PBEsol on HSE06 geometries gives Sn on Si's site next to interstitial N in diamond cubic Si (Fd-3m) (charge 0, spin 1/2, about Cs symmetry, nucleus: Si with 1 N at 1.76 Å, 3 Si at 2.32 to 2.65 Å and 1 Sn at 2.63 Å, 2.65 Å from the atom with the most spin) (remark: sensitive to the k-mesh) a spin-up minus spin-down electron count in the atom's Voronoi cell of 0.032 electrons. r2SCAN+rVV10 predicts that an unsupported (01-12) slab of corundum-type α-Al$_2$O$_3$ (space group R-3c) containing 8 cation layers (indexed in a 4.8 × 4.8 × 13.0 Å basis, double-sided HCl adsorption, 1 per side per 24 Å² cell) (remark: not checked against measurements) has a surface stress σ$_s$ parallel to the 4.75 Å side of the cell (+ tensile, − compressive) of 0.25 N/m, an in-plane surface stress normal to the 4.75 Å lattice vector (positive = tensile) of 1.46 N/m and a shear surface stress abs(f$_{12}$) (axis 1 along the 4.75 Å lattice vector) of 0.47 N/m. HSE06 predicts that Si$_{\mathrm{As}}$ in CuAu-I Ga$_{0.5}$Al$_{0.5}$As (chemically ordered alloy, elemental reservoirs (Δμ$_i$ = 0 for all species)) (remark: not checked against measurements) has a formation energy for E$_F$ in the middle of the band gap of 1.58 eV, a preferred defect charge q with the electron chemical potential at mid-gap of -1 e, a formation energy at the VBM for charge state 0 of 2.31 eV and a formation energy at the VBM for charge state -1 of 2.50 eV. r2SCAN+rVV10 gives an isolated slab with 8 metal-atom layers built from bulk ferroelectric Pca21 Hf$_{0.5}$Zr$_{0.5}$O$_2$ in the (100) orientation (spontaneous polarization along c, Hf/Zr/Hf/Zr plane sequence, top and bottom surfaces each with 2 H$_2$O added per 26 Å²) (remark: not checked against measurements) a bulk-referenced out-of-plane strain between cation planes 1 and 2 (labeled from the face with positive bound polarization charge) of 0.9 %, a bulk-referenced out-of-plane strain between cation planes 2 and 3 (labeled from the face with positive bound polarization charge) of 0.1 %, a bulk-referenced out-of-plane strain between cation planes 3 and 4 (labeled from the face with positive bound polarization charge) of 0.1 %, a bulk-referenced out-of-plane strain between cation planes 4 and 5 (labeled from the face with positive bound polarization charge) of 0.0 %, a bulk-referenced out-of-plane strain between cation planes 5 and 6 (labeled from the face with positive bound polarization charge) of 0.1 % and a bulk-referenced out-of-plane strain between cation planes 6 and 7 (labeled from the face with positive bound polarization charge) of 0.2 %.